Calculated properties

With GGA-PBE, we obtain for Ga1 In1 P1 Sb1 (P3m1, no. 156) (-2.4% (0001) biaxial strain) an out-of-plane strain normal to (0001) of 1.047 %.
Calculations on Mo1 S2 Se2 W1 (P-6m2, no. 187) (-1.5% (0001) biaxial strain) with PBE+D3(BJ) yield an out-of-plane strain normal to (0001) of 0.534 %.
Calculations on Ag1 Co2 Cu1 (R3m, no. 160) (+1% (0001) biaxial strain) with GGA-PBEsol yield an out-of-plane strain normal to (0001) of -0.698 %.
With GGA-PBEsol, we obtain for S2 Se1 Te3 Zn6 (P31m, no. 157) (+0.8% (0001) biaxial strain) an out-of-plane strain normal to (0001) of -0.459 %.
With r²SCAN+rVV10, we obtain for Ge1 S4 Sb2 (R-3m, no. 166) (-1% (0001) biaxial strain) an out-of-plane strain normal to (0001) of 0.830 %.
With rev-vdW-DF2, we obtain for WMo3Te8 (P-6m2) (-1.2% biaxial strain in the (0001) plane) an out-of-plane strain normal to (0001) of 0.629 %.
Calculations on Au3 Fe3 O8 (R32, no. 155) (-3% (0001) biaxial strain) with GGA-PBE yield an out-of-plane strain normal to (0001) of 4.005 %.
Calculations on Ge2 Te5 V2 (P-3m1, no. 164) (-1.5% (0001) biaxial strain) with rVV10 yield an out-of-plane strain normal to (0001) of 1.381 %.
With GGA-PBEsol, we obtain for ordered CdSe0.5Te0.5 (P3m1, no. 156) (-0.8% (0001) biaxial strain) an out-of-plane strain normal to (0001) of 0.678 %.
With GGA-PBE, we obtain for Cd2AlIn3O8 (R-3m) (+2.4% biaxial strain in the (0001) plane) an out-of-plane strain normal to (0001) of -1.865 %.
Calculations on LaFe3Si2 (P6/mmm) (+1.2% biaxial strain in the (0001) plane) with GGA-PBE yield an out-of-plane strain normal to (0001) of -1.013 %.
Calculations on Al8 C4 O1 S3 (R3m, no. 160) (+0.5% (0001) biaxial strain) with GGA-PBEsol yield an out-of-plane strain normal to (0001) of -0.236 %.
Calculations on Ti5Al2C3 MAX phase (+2% (0001) biaxial strain) with DFT-LDA yield an out-of-plane strain normal to (0001) of -0.964 %.
Calculations on Ag1 As1 Cl1 In1 (P3m1, no. 156) (+1% (0001) biaxial strain) with r2SCAN meta-GGA yield an out-of-plane strain normal to (0001) of -0.861 %.
Calculations on Mo1 S3 Se1 Ta1 (P3m1, no. 156) (+0.8% (0001) biaxial strain) with rev-vdW-DF2 yield an out-of-plane strain normal to (0001) of -0.341 %.
With GGA-PBE, we obtain for Zr4CdAlC2 (P-6m2) (+1.5% biaxial strain in the (0001) plane) an out-of-plane strain normal to (0001) of -0.791 %.
Calculations on Al1 In3 N1 Sb3 (R3m, no. 160) (+1.2% (0001) biaxial strain) with GGA-PBEsol yield an out-of-plane strain normal to (0001) of -0.907 %.
Calculations on C2 N3 Zr5 (R-3m, no. 166) (+3% (0001) biaxial strain) with r2SCAN meta-GGA yield an out-of-plane strain normal to (0001) of -1.723 %.
Calculations on Ag2 O6 Si1 Te1 (R3, no. 146) (+3.6% (0001) biaxial strain) with DFT-LDA yield an out-of-plane strain normal to (0001) of -4.015 %.
Calculations on C1 Hf1 N5 V5 (P3m1, no. 156) (-3.6% (0001) biaxial strain) with r2SCAN meta-GGA yield an out-of-plane strain normal to (0001) of 2.313 %.
Calculations on rhombohedral BaTiO3 (-1.2% (0001) biaxial strain) with GGA-PBE yield an out-of-plane strain normal to (0001) of 0.371 %.
With GGA-PBE, we obtain for Ca1 Cl1 N1 Sr1 (R3m, no. 160) (+3.6% (0001) biaxial strain) an out-of-plane strain normal to (0001) of -1.873 %.
With PBE+D3(BJ), we obtain for Ru1 S8 Ta4 (P-3m1, no. 164) (-1.5% (0001) biaxial strain) an out-of-plane strain normal to (0001) of 0.671 %.
Calculations on Hf1 Nb2 O10 Zr2 (R-3m, no. 166) (-1% (0001) biaxial strain) with GGA-PBE yield an out-of-plane strain normal to (0001) of 1.385 %.